Calculations on a wurtzite Al₀.₆₇Sc₀.₃₃N(0001) capacitor with short-circuited Mo(110) electrodes (8 cation planes thick, ordered alloy with zigzag chains of the rarer cation, bcc Mo strained to fit the film, abrupt single-domain model, with 1/3 N added for each outermost cation at its top interface, polarized away from the top interface) with r2SCAN+rVV10 (remark: not checked against measurements; an electrode reconstructed; includes any change in the interface's reconstruction) yield an energy relative to the stoichiometric interface (N₂ reference at 0 K, uncorrected) of -0.96 eV per N added. With r2SCAN meta-GGA, we obtain for Si on N's site in wurtzite InN [P63mc] a Bader charge on Si for defect charge state q = +3 of 2.52 e. Calculations on an O atom (bonded to 2 In and 1 Zn; to 3 In and 1 Zn without the defect; 3.64 Å from the defect) at interstitial H (charge -1; as H on metal; nearest metals Zn at 1.6 Å, In at 2.0 Å, Zn at 2.4 Å, Zn at 2.7 Å and Zn at 3.1 Å) in non-crystalline In-Zn oxide of metal composition In:Zn = 1:1 with r2SCAN meta-GGA (remark: not checked against measurements; a learned potential made the glass; usually not the lowest form at this charge; includes a lasting rearrangement of the glass; without the cell's charged background, about 0.2 eV higher per unit of positive charge; with the core hole its sign may differ) yield an O 1s binding energy shift without final-state effects, relative to the O average in the defect-free film of 0.34 eV and an initial-state ΔBE(O 1s) vs. the same atom without the defect of -0.14 eV. With optB86b-vdW on r2SCAN geometries, we obtain for vacancy-mediated migration of Ge in HfN [Fm3̄m] (N-site substitutional–vacancy pair, vacancy also on the N site) (remark: not checked against measurements) an Eb(solute–vacancy), with Eb > 0 for attraction of 0.21 eV. With ωB97X-D3(BJ), we obtain for an intermediate of the gas-phase silylation Rh(Me-amd)(CO)2 + Si2H6 → Rh(SiH3)(CO)2 + SiH3N(C(CH3)(NCH3))(CH3) (singlet, whose only reacting bonds are the old Rh-N and the new Rh-Si; Me-amd: N,N'-dimethylacetamidinate) a Rh-N internuclear distance for the bond broken in going from reactants to products of 2.08 angstrom, a Rh-N MBO (bond broken on reaction) of 0.90, an interatomic distance for the Si–Si bond that undergoes cleavage of 3.06 angstrom, a MBO(Si–Si), bond broken by the reaction of 0.10, a rhodium–silicon distance for the bond that the reaction forms of 2.34 angstrom and a Mayer bond order for the rhodium–silicon bond established in the course of the reaction of 0.87. Calculations on a C atom (in C3H9ClSbSeSi; bonded to 3 H and Si; one of 3 alike) of the adsorbed product of the step O-SbCl2* + Se(SiMe3)2 → O-SbCl(Se(SiMe3))* + SiMe3Cl (earlier: SbCl3 binds at O-H and loses Cl as HCl) on OH-terminated α-cristobalite SiO₂(101) bearing 4.9 single Si–OH groups per square nanometer (0.61 nm⁻² coverage) with r2SCAN ΔSCF on r2SCAN+rVV10 geometries (remark: its lab check passed, but had no case like this; the product may have lower forms; less sure, as electrons probably drifted into a level that the hole pulls down) yield a C 1s core ionization energy (relative to the vacuum level of the surface with no adsorbate, calibrated using one experimental peak) of 289.47 eV. Calculations on an O atom (neighbours Ga at 1.79 Å (which has 4 O), Zn at 1.97 Å (4 O), In at 2.06 Å (5 O); 2.7 Å from the defect) at an O vacancy (charge +2; the missing O was bonded to 2 Ga and 1 Zn; nearest metals Zn at 2.6 Å, Ga at 2.9 Å, Ga at 3.0 Å, Zn at 3.1 Å and Zn at 3.2 Å) in amorphous indium gallium zinc oxide with an atomic ratio of In:Ga:Zn = 1:1:2 (spectral broadening 1 eV, measured ZnO peak used as the energy calibration standard) with r2SCAN with half a core hole (remark: such values missed their lab check; a learned potential made the glass; includes a lasting rearrangement of the glass) yield an O K-edge onset energy (σ = 0.25 Mb) of 531.87 eV, a centroid energy of the O K-edge absorption spectrum between 528 and 548 eV of 538.73 eV, an O K-edge NEXAFS peak position (1st of 3) of 535.7 eV, an energy of the 2nd of 3 peaks in the O K-edge XANES of 543.2 eV and a position of the 3rd of 3 oxygen K-edge X-ray absorption peaks of 546.7 eV. With rev-vdW-DF2, we obtain for the band of the C-H stretch of CH bonded to two C and Hf (10 modes per cell) at the reacting site after the step O-H* + HfCp2Cl2 → O-Hf(C5H5)2Cl* + HCl on hydroxylated monoclinic HfO₂(1̄11) with terminal and bridging OH densities of 2.3 and 2.3 nm⁻² respectively (1.3 nm² supercell) (remark: the product may have lower forms) a mean bond distance of the stretching bonds of 1.090 angstrom. Calculations on Ga on Al's site next to Ga on Al's site in wurtzite AlN [P63mc] (charge 0, atom: Ga with 4 N at 1.94 to 1.95 Å, part of the defect) with PBEsol ΔSCF on r2SCAN geometries (remark: such values missed their lab check, which had only other elements) yield a Ga 2p XPS chemical shift vs. Ga on the Al site (q = 0) of -0.03 eV. With HSE06 on r2SCAN geometries, we obtain for an O atom (bonded to 2 In and 1 Zn; to 2 In and 2 Zn without the defect; 2.72 Å from the defect) at an O vacancy holding one H (charge -1; as H on metal; the missing O was bonded to 3 In; nearest metals In at 1.7 Å, In at 1.7 Å, In at 2.2 Å, Zn at 3.1 Å and Zn at 3.3 Å) in low-density non-crystalline InGaZnO₄ (mass density 4.75 g/cm³) (remark: such values missed their lab check; a learned potential made the glass; it may ionize in a larger cell; metals trap two of the electrons, and in HSE06 such forms are almost never as stable as charge +1) a ¹⁷O C_Q of 3.62 MHz. With r2SCAN meta-GGA, we obtain for cleavage along a (111) plane doped with Al at Co sites in CoSi₂ [Fm3̄m] (fluorite prototype, 2.05 Al/nm² or 1 per 4 primitive cells in the plane, uncharged cell, cleavage between planes with d = 1.53 Å, Si outermost on both fracture surfaces) a rigid decohesion energy at an opening of 0.25 Å of 0.389 J/m2, a rigid decohesion energy at an opening of 0.45 Å of 0.956 J/m2, a rigid decohesion energy at an opening of 0.65 Å of 1.533 J/m2, a rigid decohesion energy at an opening of 0.9 Å of 2.135 J/m2, a rigid decohesion energy at an opening of 1.4 Å of 2.796 J/m2 and a rigid decohesion energy at an opening of 2.2 Å of 3.076 J/m2. Calculations on the complex formed by an O-site vacancy and a substitutional Cl impurity at the O site in rhombohedral LaAlO₃ (in the lowest-energy configuration along its migration path) with DFT (PBEsol) (remark: rough, as the host's stress is far from linear; the pair may not be bound; a rival form or path lies close; not checked against measurements) yield an Ω_rel for q = +3 with EF at the valence-band maximum of 16.2 Å3 and a defect relaxation volume in charge state +3 at EF = E_CBM of 12.7 Å3.